First-principles data

crystal	symmetry	functional	result
Y2AgCuO4	Pmm2	r²SCAN	net magnetization 0.0 μ_B/atom
CrRuTcO6	R3	r2SCAN+U	bulk elastic modulus 162 GPa
Ti3H2Se3	P-62m	r²SCAN	mass per unit volume 5.91 g/cm^3; decomposition energy (negative if stable) 109 meV/atom; energy of cohesion 4.23 eV per atom; DOS at EF 0.47 per eV per atom
CsMn2SbBr2	P222	r²SCAN	volume per atom 34 A^3/atom